DFT results

We ran PBEsol on rescaled r²SCAN geometries on a free-standing 1.3 nm thick (100) film of TiSi (Pnma) (16 atomic layers, both faces Ti-terminated and cut 0.86 Å above the next Si layer, 300 K, current along [010]) (remark: not checked against measurements; very sensitive to the Fermi level) and found that its ratio to the bulk's conductivity (at the same constant relaxation time) is 0.276.